DFT results

With PBEsol, we obtain for a two-dimensional crystal of Ga2SeS a formation energy of -0.59 eV/atom.
With PBE+U, we obtain for GdTa3O9 (P21/m, #11) a largest spin moment on one atom of 6.840 μB.
Calculations on MnFe2Ni9 (P-3m1) (+3% biaxial strain in the (0001) plane) with PBE yield a density of states within about 0.4 eV of the Fermi level of 0.855 states/eV per atom, a spin polarisation near the Fermi level of -45.93 %, a largest spin moment on one atom of 3.415 μB, an energy relative to the unstrained cell of 22.58 meV/atom and a mean in-plane stress, positive in tension of 9.969 GPa.
Calculations on Li3NbS4 (P-43m, #215) (+0.75% biaxial strain in the (001) plane) with PET-OMat-S (machine-learned potential) (remark: without LO-TO splitting) yield a highest zone-center phonon of 469 cm-1.